Computed values

orthorhombic Sr₂BN₂F in Pnma | DFT (r2SCAN) | gap slope with pressure: 52.9 meV/GPa | computed gap slope with log volume: -3.84 eV | computed least direct gap slope with log volume: -3.84 eV | hydrostatic bulk modulus: 72.6 GPa
chalcopyrite CdGeP2 in I-42d | DFT (r2SCAN) | gap slope with pressure: 91.1 meV/GPa | computed gap slope with log volume: -6.75 eV | computed least direct gap slope with log volume: -6.75 eV | hydrostatic bulk modulus: 74.1 GPa [measured: pressure slope of the gap = 97 meV/GPa (300 K, absorption)]
tetragonal TiCu₄S₄ in I4̄2m | DFT (r2SCAN) | gap slope with pressure: -0.6 meV/GPa | computed gap slope with log volume: 0.05 eV | computed least direct gap slope with log volume: -0.14 eV | hydrostatic bulk modulus: 83.5 GPa
triclinic C₄H₁₃N₃NiO₆V₂ in P1̄ | r2SCAN+rVV10 | gap slope with pressure: -109 meV/GPa | computed gap slope with log volume: 1.94 eV | computed least direct gap slope with log volume: 1.94 eV | log moment slope with log volume: -0.03 | hydrostatic bulk modulus: 17.7 GPa